Computed values

| compound | space group | case | theory | remark | result |
|---|---|---|---|---|---|
| monoclinic hafnium dioxide | - | vanadium atom occupying a Hf lattice site, total magnetization (μB): 2 for q = -1, 3 for q = -2 | r2SCAN meta-GGA | from an extrapolated curve; such values missed their lab check | Franck–Condon energy EFC in final charge state -2, from the ground-state geometry of initial charge state -1 0.98 eV; Huang–Rhys factor in charge state -2, starting from the geometry of charge state -1 24 |
| elemental silicon | - | Ta interstitial defect, total magnetization (μB): 2 for q = +1, 1 for q = 0 | HISS | the spin is unsure; such values missed their lab check | Franck–Condon energy EFC in final charge state +1, from the ground-state geometry of initial charge state 0 0.09 eV; Huang–Rhys factor in charge state +1, starting from the geometry of charge state 0 3.7; effective phonon energy ħΩ in charge state +1, along the +1/0 configuration coordinate 25 meV; Franck–Condon energy EFC in final charge state 0, from the ground-state geometry of initial charge state +1 0.09 eV; Huang–Rhys factor in charge state 0, starting from the geometry of charge state +1 3.5; effective phonon energy ħΩ in charge state 0, along the +1/0 configuration coordinate 25 meV |
| ordered Hf0.5Zr0.5O2 | Pc | Ga atom occupying a Hf lattice site, total magnetization (μB): 1 for q = 0, 0 for q = -1 | HISS | the same atoms are lower as another defect; such values missed their lab check | Franck–Condon energy EFC in final charge state 0, from the ground-state geometry of initial charge state -1 1.48 eV; Huang–Rhys factor in charge state 0, starting from the geometry of charge state -1 44; effective phonon energy ħΩ in charge state 0, along the 0/-1 configuration coordinate 29 meV; Franck–Condon energy EFC in final charge state -1, from the ground-state geometry of initial charge state 0 1.55 eV; Huang–Rhys factor in charge state -1, starting from the geometry of charge state 0 43; effective phonon energy ħΩ in charge state -1, along the 0/-1 configuration coordinate 32 meV |
| alpha-quartz silicon(IV) oxide | P3221 | Au atom occupying a Si lattice site, total magnetization (μB): 0 for q = -1, 1 for q = -2 | HISS | a lower electronic state was found; such values missed their lab check | Franck–Condon energy EFC in final charge state -1, from the ground-state geometry of initial charge state -2 2.31 eV; Franck–Condon energy EFC in final charge state -2, from the ground-state geometry of initial charge state -1 2.37 eV |